* aqueous equilibrium [Ni(C2H4NO2)2(H2O)2] + C2H4NO2⁻ ⇌ [Ni(C2H4NO2)3]⁻ + 2 H2O, ligand, in any protonation state: glycinate: ωB97M-V/C-PCM//B3LYP-D4 with no outer waters (remark: the same calculation in ωB97M-V/SMD missed its lab check) binding constant expressed as log10 K at 25 °C 11.0
* shorted FeCAP made of (111)-oriented Pca21 Hf₀.₅Zr₀.₅O₂ and Ru(0001) electrodes, 6 cation planes thick, ordered alloy, hcp Ru strained to fit the film, single domain, polarization counted from cubic fluorite, with Ga in place of all the outermost cations and 1/2 O removed for each outermost cation at its top interface, polarized toward the top interface: RPBE on r2SCAN+rVV10 geometries (remark: not checked against measurements; an interface reacted) change in electron barrier height at the top interface relative to the stoichiometric interface 0.65 eV
* the reaction AlH(CH3)2* → AlH(CH3)* + CH3* on Al/Sc-terminated Al3Sc(111) precovered with 2.5 acac per nm², 2.03 nm² cell, acac: acetylacetonate: r2SCAN+rVV10//rev-vdW-DF2 (remark: this method puts whole depositions too far uphill) reaction energy E_rxn, non-interacting separate adsorbates -0.67 eV
* gaseous TeH(NiPr2), name: (diisopropylamido)hydridotellurium: G0W0@ωB97X-D3(BJ)//ωB97X-D3(BJ) (remark: not checked against measurements) ionization energy of occupied level 14, counted from the highest, degenerate levels grouped 15.8 eV, ionization energy of occupied level 15, counted from the highest, degenerate levels grouped 16.3 eV, ionization energy of occupied level 16, counted from the highest, degenerate levels grouped 17.7 eV, ionization energy of occupied level 17, counted from the highest, degenerate levels grouped 19.3 eV, ionization energy of occupied level 18, counted from the highest, degenerate levels grouped 20.3 eV, ionization energy of occupied level 19, counted from the highest, degenerate levels grouped 22.3 eV